HSE06 predicts that the barium lanthanum yttrium oxide Ba3LaY3O9 (#146) (remark: doubtful: the cells may differ in a second way, such as a distortion that only some of them made, so their differences needn't come from the stated change) has a computed bandgap of 5.05 eV.

PBEsol gives the (110) facet of Mg-Pt-Al compound MgPt2Al (#123) (10.2 Å slab) a computed bandgap of 0.00 eV.

WC predicts that the (0001) facet of Cr-Al compound CrAl3 (#194) (6.8 Å slab) has a computed bandgap of 0.00 eV.

HSE06@PBE gives a sheet of Sn3S4Se2 (C2/m) (1 layer) a computed bandgap of 1.71 eV.

HSE06 gives the (110) surface of triclinic CuWO4 (P-1) (3.4 Å film) (remark: not the ground state) a computed bandgap of 3.60 eV. Measurements on bulk CuWO4 (P-1) find a band gap of 2.25 eV.

HSE12 gives BaMg5Ga2 (Immm) a computed bandgap of 0.00 eV.

HSEsol predicts that the (11-20) surface of Zr4C2TeSe (P-6m2) (3.5 Å film) has a computed bandgap of 0.00 eV.

r2SCAN predicts that SrWO4 (strontium tungsten oxide) (#141) has a computed bandgap of 4.96 eV.